compound; space group; system; theory; remark; formation energy [eV/atom]; experiment
orthorhombic thorium oxide difluoride (ThOF₂); Pmmn; -; SevenNet-l3i5 (machine-learned potential); -; -3.93; ThOF2 (phase not stated): formation enthalpy -398.8 kcal/mol, or -4.323 eV/atom
orthorhombic Cu₂CdSiSe₂Te₂; Fmm2; -; SG4; -; -0.21; -
monoclinic C₈H₆S₂; P2₁/c; -; HSE06+D3(BJ); -; 0.04; -
trigonal Ta₆PdSn; P3; -; r2SCAN+SOC; doubtful: it includes the strain energy of another functional's geometry; -0.09; -
tetragonal Sr₂Cd₃ZnGa₄; P4̄m2; -; r2SCAN meta-GGA; -; -0.34; -
orthorhombic SrMg₂Cd₆; Immm; -; MACE-MPA-0 (machine-learned potential); -; -0.15; -
rhombohedral HfZrVSe₆; R3; -; r2SCAN+D3(BJ); -; -1.28; -
monoclinic Hg₆Zn₄Se₂TeS₇; Pm; -; r2SCAN meta-GGA; -; -0.43; -
hexagonal Sn₄CdTe₅; P6̄m2; -; HSE06 hybrid DFT; doubtful: it includes the strain energy of another functional's geometry; -0.18; -
trigonal Rb₂NaMnH₆; P3̄m1; -; DFT (PBEsol); -; -0.15; -
trigonal HfTiSe₂Te₂; P3̄m1; -; rev-vdW-DF2; -; -0.94; -
Ti4CdC2As; P-6m2; -; r2SCAN+rVV10; doubtful: it includes the strain energy of another functional's geometry; -0.84; -
orthorhombic SrLi₂Pt; Cmcm; -; DFT-LDA; -; -0.46; -
Gd2Ni8SiGe; Immm; -; HSE06 hybrid DFT; doubtful: it includes the strain energy of another functional's geometry; -0.50; -
trigonal NbW₃S₇Se; P3m1; -; DFT-LDA; doubtful: it includes the strain energy of another functional's geometry; -1.08; -
rhombohedral Ti₂Al₃Ir₃; R3̄m; -; BEEF-vdW; -; -0.66; -
tetragonal SrAu₃Ge; P4/nmm; -; PBEsol+D3(BJ); doubtful: it includes the strain energy of another functional's geometry; -0.47; -
trigonal KPtO₆I; P312; -; TM; -; -0.85; -
monoclinic Sc₃Pt₄Zn₂; C2/m; -; DFT-LDA; doubtful: it includes the strain energy of another functional's geometry; -0.98; -
triclinic C₁₀H₆Br₂AuI₄N₂; P1̄; -; HSE06+D3(BJ); doubtful: it includes the strain energy of another functional's geometry; 0.03; -
hexagonal Y₂Cu₂Se; P6̄m2; -; DFT (PBEsol); -; -0.85; -
BaCuSi2; Cmcm; -; HSE06 hybrid DFT; -; -0.24; -
In2Al2P3Sb; Cm; -; GAM; -; 0.09; -
Ca2IrBiO6; R-3; -; r2SCAN meta-GGA; doubtful: a missing or small moment may come from starting with too little spin, or none; -1.88; -
orthorhombic Mn₄FeCo₃; Pmmm; -; BEEF-vdW; doubtful: it includes the strain energy of another functional's geometry; 0.01; -
rhombohedral Rb₂K₂MgBi₂; R3̄m; -; DFT (PBEsol); -; -0.33; -
MgAgInSe2S; P1; P1 order with 50% unlike pairs; r2SCAN meta-GGA; -; -0.86; -
TmCuGe; P63mc; -; DFT (PBEsol); -; -0.61; -
monoclinic Sn₃Zn₃SeTe₅; P2/m; -; PET-OMAD-S (machine-learned potential); -; -0.24; -
tetragonal AgCo₃Al₄; P4/mmm; -; MS-B86bl; -; -0.50; -
monoclinic CsAuTeSe₂; C2/c; -; PBEsol+D3; -; -0.42; -
rhombohedral Ta₂Co₃NiSi₆; R3m; -; mBEEF; doubtful: it includes the strain energy of another functional's geometry; -0.28; -